DFT results

DFT (r2SCAN) predicts that orthorhombic MgTi2CuZn2CdSi2 (space group Amm2) has a density of states within about 0.4 eV of the Fermi level of 0.492 states/eV per atom and an energy of mixing from Mg3CuZn2CdSi2 and Ti3CuZn2CdSi2 in the Amm2 structure of -24.28 meV/atom.

r2SCAN+SOC gives the (11-20) facet of hexagonal YCuP (space group P-6m2) (7.8 Å thick film) a surface energy of 1.60 J/m2.